DFT results

| Compound | Space group | Case | Functional | Surface formation energy [J m-2] |
|---|---|---|---|---|
| (110) rocksalt scandium antimonide surface | - | top layer half a layer of ScSb, then ScSb | r2SCAN+rVV10 | 1.1 |
| (011) Pt2Mo-type VNi<sub>2</sub> surface | Immm | top layer Ni, then V | r²SCAN | 3.1 |
| (0001) AlGeTe<sub>3</sub> surface | P-31m | top layer 3 Te, then Ge | r2SCAN+rVV10 | 0.1 |
| (100) beta-platinum(II) iodide surface | - | top layer I, then Pt, I and I | r2SCAN+rVV10 | 0.3 |
| (100) Cs<sub>4</sub>Re<sub>6</sub>(CN)<sub>4</sub>S<sub>9</sub> surface | P-1 | top layer 2 N, then 2 Cs | r2SCAN+rVV10 | 0.2 |
| (001) C<sub>2</sub>H<sub>3</sub>KS<sub>3</sub> surface | P2<sub>1</sub>/c | top layer S, then H | r2SCAN+rVV10 | 0.2 |
| (010) SrRh<sub>2</sub>Ga<sub>2</sub> surface | Fddd | top layer Ga, then SrRh<sub>2</sub> | r²SCAN | 1.5 |
| Sr2Zn2As3 | C2/m | (111) surface, ending in Sr over Zn | r²SCAN | 0.6 |